Simulation summary

We ran r2SCAN meta-GGA on vacancy-trapped carbon in W (wolfram) in Im-3m, no. 229 (C next to 5 W) and found that its shortest C-W interatomic distance is 2.12 Å and its off-centre distance of carbon from the closest ideal tungsten site (vacated) is 1.32 Å.

When an O atom (bonded to 2 Ga and 2 Zn; 2.83 Å from the defect) at an O vacancy holding one H (charge +1; as H on metal; the missing O was bonded to 2 In, 1 Ga and 1 Zn; nearest metals In at 2.1 Å, Zn at 2.2 Å, Ga at 2.2 Å, In at 2.8 Å and Ga at 3.3 Å) in a-InGaZnO4 model prepared by cooling at 3 K/ps is calculated with HSE06 on r2SCAN geometries (remark: such values missed their lab check; a learned potential made the glass; includes a lasting rearrangement of the glass), the ¹⁷O NMR quadrupolar coupling parameter C_Q is 3.04 MHz.

We ran r2SCAN+rVV10//rev-vdW-DF2 on COOH adsorbed on Mo(110) precovered with 6.2 O per nm² (1.12 nm² cell) (remark: the same calculation in rev-vdW-DF2 missed its lab check on clean surfaces) and found that its formation energy taking H2O(g), CH4(g) and H2(g) as reference states is 0.88 eV and its change in adsorbate binding energy from the clean surface (positive = weakened, negative = strengthened) is 0.28 eV.

We ran r2SCAN-D4/SMD//B3LYP-D4 on Si–Si bond cleavage in the silicon cluster model Si(SiH3)2(OH)-SiH3 by HF2⁻ in the presence of NH4⁺ in aqueous solution (3 further explicit waters, etchant at 1 mol/L, its parts already together, associative path) (remark: this method missed its lab check) and found that its ΔG‡ at 25 °C (maximum rise in G from the reactants or any prior minimum) is 91.1 kJ mol⁻¹ and its log10 of the Eyring rate constant per bond (s⁻¹) at 25 °C and 1 M preassociated etchant is -3.2.

When gaseous PtCl2⁺ (quartet, cation of: platinum dichloride) is calculated with PBE0-D3(BJ)//ωB97X-D3(BJ), the electronic energy of the doublet relative to the quartet is 0.23 eV.

We ran LAK on r2SCAN geometries on an H atom (neighbours Zn at 1.69 Å (which has 4 O), In at 2.20 Å (5 O); nearest O at 2.42 and 2.42 Å) with the most spin in its sphere at interstitial H (charge 0; as H on metal; nearest metals Zn at 1.7 Å, In at 2.2 Å, Zn at 2.6 Å, Ga at 3.0 Å and Ga at 3.2 Å) in amorphous InGaZnO_x (In/Ga/Zn molar ratio 5/1/3) (remark: a learned potential made the glass; the structure isn't a minimum in HSE06; this form is never the stable one in HSE06) and found that its ¹H a_iso is 850 MHz, its smallest-magnitude principal value of the ¹H hyperfine tensor is 847 MHz, its principal ¹H hyperfine coupling constant of intermediate magnitude is 850 MHz and its principal value of A(¹H) with the largest magnitude is 855 MHz.

When atomic Cl adsorbed on hydroxylated monoclinic HfO2(001), with 7.6 bridging OH per nm² (coverage 0.95 per nm²) is calculated with r2SCAN+rVV10 (remark: not checked against measurements), the adsorption energy (negative if bound) is -1.40 eV and the adsorption energy with respect to 1/2 Cl2(g) is -0.10 eV.

We ran rev-vdW-DF2 on the surface reaction Ti(NH3)Cl2_ads → TiCl2_ads + NH3_ads at the N/Ti-terminated (100) surface of TiN and found that its d(Ti–N) at the transition state for the bond being cleaved is 2.60 Å, its imaginary frequency of the transition state (magnitude, rigid slab) is 104 cm⁻¹, its transition-state net Bader charge of the adsorbate is -0.06 e and its zero-point energy contribution to the forward activation barrier is -0.03 eV.

We ran DD-PBE0 on HSE06 geometries on a pair made of a vacant oxygen site and nitrogen incorporated on the oxygen sublattice (Va_O–N_O) in beta-gallium sesquioxide in C2/m, no. 12 (charge 0, spin 1/2, on the O site with 3 Ga at a mean 1.91 Å and the O site with 4 Ga at a mean 2.01 Å, about Cs symmetry, nucleus: O with 4 Ga at 1.88 to 2.07 Å, 1.88 Å from the atom with the most spin) (remark: this charge is never the stable one) and found that its ¹⁷O Fermi contact term is -39.0 MHz, its ¹⁷O axial hyperfine parameter b with A∥ = a + 2b is -7.15 MHz, its e²qQ/h for ¹⁷O is -2.39 MHz and its spin density integrated over the atom's Voronoi cell is 0.043 electrons.

We ran optB88-vdW//rev-vdW-DF2 on an adlayer of EtCp on Ni(111) (0.85 nm² cell) (remark: not checked against measurements; a forced packing, past saturation) and found that its E_f per adsorbate at 4.7 nm⁻² (average, referenced to CH4(g) and H2(g)) is 6.65 eV.

When tetragonal Hf0.25Zr0.75O2 (P42/nmc) whose O sites are 4.69% vacant, uncompensated (stress-free, one quasi-random Zr24Hf8O61 cell) is calculated with DFT (PBEsol) (remark: the same calculation in r2SCAN+rVV10 missed its lab check), the one third of the trace of the static dielectric tensor at fixed strain is 58.1, the lowest principal static κ at fixed strain is 20.2, the ε_2^S (static, ε_1^S ≤ ε_2^S ≤ ε_3^S, principal values) is 75.0 and the ε_max^S (static, largest principal value) is 79.1.

We ran HSE06 on r2SCAN geometries on an O atom (bonded to 2 In and 1 Ga; to 3 In and 1 Ga without the defect; 3.92 Å from the defect) at an O vacancy (charge +2; the missing O was bonded to 4 In; nearest metals In at 2.1 Å, In at 2.2 Å, In at 2.5 Å, In at 2.7 Å and Ga at 3.7 Å) in a-InGaO (In:Ga = 1:1) (remark: such values missed their lab check; a learned potential made the glass) and found that its ¹⁷O NMR quadrupolar coupling parameter C_Q is 3.77 MHz.